Computed values

According to RPBE//rev-vdW-DF2, the reaction CH3O* → HCHO* + H* on Si-terminated IrSi(011) (axes b < a < c) has an activation barrier relative to the adsorbed reactant of 1.51 eV. At the RPBE//rev-vdW-DF2 level, the dissociation of adsorbed SiH₂Br into adsorbed SiHBr and H on W(110) shows an activation barrier relative to the adsorbed reactant of 0.03 eV. According to r2SCAN+rVV10//rev-vdW-DF2, cyclo[CCHCHCHCH]* → cyclo[CCCHCHCH]* + H* on Mo(110) (remark: the same calculation in rev-vdW-DF2 missed its lab check) has an activation barrier relative to the adsorbed reactant of 0.59 eV. According to r2SCAN+rVV10//rev-vdW-DF2, SiCl₄(a) → SiCl₃(a) + Cl(a) on the Si-terminated (10-12) face of NbSi₂ (remark: the same calculation in rev-vdW-DF2 missed its lab check) has an activation barrier relative to the adsorbed reactant of 0.53 eV and a transition-state energy referenced to the vapour-phase reactant of 0.12 eV. At the rev-vdW-DF2 level, the reaction Si(CH3)3(N(C(CH3)(NCH3))(CH3))* → Me-amd* + Si(CH3)3* on Ir(111) (Me-amd: N,N'-dimethylacetamidinate) (remark: this method missed its lab check) shows an activation barrier relative to the adsorbed reactant of 0.84 eV and a transition-state energy referenced to the vapour-phase reactant of -1.13 eV. According to r2SCAN+rVV10//rev-vdW-DF2, the reaction Al(N(CH3)2)2(Me-amd)* → Al(N(CH3)2)2* + Me-amd* on Al/Sc-terminated Al3Sc(111) (Me-amd: N,N'-dimethylacetamidinate) (remark: the same calculation in rev-vdW-DF2 missed its lab check) has an activation barrier relative to the adsorbed reactant of 0.44 eV and a transition-state energy referenced to the vapour-phase reactant of -1.49 eV. According to RPBE//rev-vdW-DF2, the dissociation of adsorbed CH₃N(CH₃)CH₂C(CH₃)(O)O into adsorbed CH₃N(CH₂)CH₂C(CH₃)(O)O and H on Cu(111) has an activation barrier relative to the adsorbed reactant of 0.89 eV. According to RPBE//rev-vdW-DF2, the dissociation of adsorbed SiH₄ into adsorbed SiH₃ and H on Si-precovered Ru(0001) (11.8 Si atoms per nm²) (slab area 1.02 × 10⁻¹⁴ cm² per cell) (remark: an adsorbed state may be short-lived; the layer has a lower arrangement that the search missed; the reactant is unbound in this method, so this means little) has an activation barrier relative to the adsorbed reactant of 0.29 eV. At the RPBE//rev-vdW-DF2 level, breakdown of Rh(C₂H₅)(CO)₂ already adsorbed on rhodium (111) into Rh(CO)₂* and C₂H₅* shows an activation barrier relative to the adsorbed reactant of 0.67 eV. According to RPBE//rev-vdW-DF2, the reaction Ti(N(CH3)2)2N* → Ti(N(CH3)2)N* + N(CH3)2* on N/Ti-terminated TiN(100) has an activation barrier relative to the adsorbed reactant of 1.93 eV. According to optB88-vdW//rev-vdW-DF2, the reaction HCHO* → CH2* + O* on Si-terminated TaSi2(10-12) (remark: the same calculation in rev-vdW-DF2 missed its lab check; the surface itself rearranges) has an activation barrier relative to the adsorbed reactant of 0.79 eV and a transition-state energy referenced to the vapour-phase reactant of -1.25 eV. According to RPBE//rev-vdW-DF2, breakdown of Al(C₂H₅)Cl₂ already adsorbed on Al/Ni-terminated NiAl(110) into AlCl₂* and C₂H₅* has an activation barrier relative to the adsorbed reactant of 0.74 eV and a transition-state energy referenced to the vapour-phase reactant of 0.14 eV. According to r2SCAN+rVV10//rev-vdW-DF2, the dissociation of adsorbed HCO into adsorbed CH and O on Ni(111) (remark: the same calculation in rev-vdW-DF2 missed its lab check) has an activation barrier relative to the adsorbed reactant of 0.91 eV. At the rev-vdW-DF2 level, the reaction cyclo[CCCH2CHCHCHCHCH]* → cyclo[CCCH2CHCHCCHCH]* + H* on Al/Ir-terminated IrAl(110) (remark: this method missed its lab check) shows an activation barrier relative to the adsorbed reactant of 1.39 eV. According to r2SCAN+rVV10//rev-vdW-DF2, H loss from adsorbed MoO₂(NH₃)Cl to give MoO₂(NH₂)Cl* and H* on β-Mo₂N(001) with Mo/N termination (remark: the same calculation in rev-vdW-DF2 missed its lab check) has an activation barrier relative to the adsorbed reactant of 0.53 eV. At the RPBE//rev-vdW-DF2 level, the reaction CHCHCHCCH* → CHCHCH* + CHC* on Si-terminated NiSi2(111) shows an activation barrier relative to the adsorbed reactant of 1.17 eV. At the optB88-vdW//rev-vdW-DF2 level, SiCl₃I(a) → SiCl₃(a) + I(a) on the Si-terminated (111) face of CoSi₂ (remark: the same calculation in rev-vdW-DF2 missed its lab check) shows an activation barrier relative to the adsorbed reactant of 0.59 eV and a transition-state energy referenced to the vapour-phase reactant of -0.02 eV. According to rev-vdW-DF2, the reaction Ta(NH3)F4* → Ta(NH2)(HF)F3* on N-terminated ε-TaN(10-11) (remark: this method missed its lab check; only an estimate, as no saddle converged) has an activation barrier relative to the adsorbed reactant of 2.26 eV. At the RPBE//rev-vdW-DF2 level, *SiCl₂F → *SiClF + *Cl on C54-TiSi₂(111) (Si-terminated) (remark: the saddle has no imaginary mode on a rigid slab; the top lies below the separated reactants or products) shows an activation barrier relative to the adsorbed reactant of 0.15 eV. At the rev-vdW-DF2 level, the reaction Si2* → 2 Si* on Al-terminated Al3Ta(110) (remark: this method missed its lab check; the top lies below the separated reactants or products) shows an activation barrier relative to the adsorbed reactant of 0.71 eV. According to RPBE//rev-vdW-DF2, the surface reaction CH₃N_ads → CH₃_ads + N_ads on Ti₅Si₃(0001), Si/Ti termination (remark: the program warned about an electronic state) has an activation barrier relative to the adsorbed reactant of 1.38 eV. According to rev-vdW-DF2, Si₂H₆* → SiH₃SiH₂* + H* on Si-terminated tetragonal MoSi₂(112) with 16.9 preadsorbed Si atoms/nm² (slab area 1.24 × 10⁻¹⁴ cm² per cell) (remark: this method missed its lab check on clean surfaces' barriers; the surface itself rearranges; the layer rearranges into a lower form than its reference; the layer has a lower arrangement that the search missed; counts from the reactant's rearranged layer) has an activation barrier relative to the adsorbed reactant of 0.35 eV and a reverse barrier height, E_b,rev, from products at infinite separation on the surface of 1.68 eV. At the optB88-vdW//rev-vdW-DF2 level, acetylacetonate transfer from adsorbed Al(acac) to the Co(0001) surface to leave a bare Al adatom (acac: acetylacetonate) (remark: the same calculation in rev-vdW-DF2 missed its lab check; the barrier may be far too high, as the path may not begin at the reactant's lowest pose) shows an activation barrier relative to the adsorbed reactant of 1.75 eV. At the rev-vdW-DF2 level, AlH(CH₃)₂(a) → Al(CH₃)₂(a) + H(a) on the Al-terminated (110) face of Al₃Ti (remark: this method missed its lab check) shows an activation barrier relative to the adsorbed reactant of 0.39 eV and a transition-state energy referenced to the vapour-phase reactant of -1.10 eV.